First-principles data

With DD-r²SCAN, we obtain for a Mg vacancy adjacent to an O vacancy in periclase (magnesium oxide) (global-minimum configuration found for each charge state) (remark: not checked against measurements) a lowest principal value of the elastic dipole (positive if it expands the crystal) (charge 0) of 0.5 eV, a middle principal value of the elastic dipole (positive if it expands the crystal) (charge 0) of 6.3 eV and a highest principal value of the elastic dipole (positive if it expands the crystal) (charge 0) of 6.3 eV.
With RPBE, we obtain for Cu on Au's site next to a vacancy of Au in Au in Fm-3m (in the lowest form on its migration path) (remark: a rival form or path lies close; the same calculation in PBEsol missed its lab check) a lowest principal value of the elastic dipole (positive if it expands the crystal) of -9.9 eV, a middle principal value of the elastic dipole (positive if it expands the crystal) of -9.8 eV and a highest principal value of the elastic dipole (positive if it expands the crystal) of -9.8 eV.
Calculations on C on O's site in monoclinic HfO2 in P21/c (in its lowest form at each charge) with DD-r²SCAN (remark: not checked against measurements) yield a lowest principal value of the elastic dipole (positive if it expands the crystal) (charge -2, Fermi level at the valence band top) of 6.3 eV, a middle principal value of the elastic dipole (positive if it expands the crystal) (charge -2, Fermi level at the valence band top) of 9.4 eV and a highest principal value of the elastic dipole (positive if it expands the crystal) (charge -2, Fermi level at the valence band top) of 17.8 eV.
With HSE06, we obtain for substitutional Y on the Ge site in α-quartz germanium dioxide in P3₁21 (global-minimum configuration found for each charge state) (remark: not checked against measurements) a lowest principal value of the elastic dipole (positive if it expands the crystal) (charge -1, Fermi level at the valence band top) of 2.5 eV, a middle principal value of the elastic dipole (positive if it expands the crystal) (charge -1, Fermi level at the valence band top) of 5.7 eV and a highest principal value of the elastic dipole (positive if it expands the crystal) (charge -1, Fermi level at the valence band top) of 10.3 eV.